Computed values

| Compound | Symmetry | System | Theory | Remark | Result |
|---|---|---|---|---|---|
| tetragonal LiH2N | - | - | PBEsol | - | εs 7 |
| LaTiO2S | P4/mmm | - | PBE | - | lowest zone-center optical phonon frequency (negative if imaginary) -136.1 cm^-1 |
| Ni4AuAgSn4 | Pm | - | WC | - | electronic density of states near the Fermi level (within about 0.2 eV) 0.356 states/eV per atom |
| W2Se3S | Cm | +1.5% equibiaxial strain in (100) | PBE+D3(BJ) | doubtful | effective mass of electrons 0.56 m_e |
| Sc2InAl3N6 | Amm2 | +2% equibiaxial strain in (001) | PBE+rVV10L | - | calculated band gap Eg 0.8 eV |
| Ge2SbGaTe5 | P3m1 | +1% biaxial strain in the (0001) plane | rev-vdW-DF2 | - | V/N 29 Å³/atom |
| Ba2TiSnO6 | P4/mmm | - | PBE0 | - | calculated Eg^dir 5.096 eV |
| Ag2BiAsO6 | R3 | - | MS2 | - | calculated band gap Eg 0.0 eV |
| Ge2SbPO | Cm | -0.75% equibiaxial strain in (100) | PBEsol | - | a 6.337 Å; b-axis lattice constant 11.00 Å; c-axis lattice parameter 12.36 Å; density 4.842 g/cc; mean nearest-neighbour (NN) spacing 2.097 Å; shortest bond length from P to its first coordination sphere 2.355 Å |
| barium aluminum tantalate | P4/mmm | +1% equibiaxial strain in (001) | PBEsol | - | V/N 13 Å³/atom |
| TaAl5 | P6322 | - | PBE | - | formation energy per atom -0.2 eV atom⁻¹ |
| Fe3Co3Pt2 | Pmmm | +1.5% uniaxial strain along [100] | PBEsol | - | V/N 12 Å³/atom |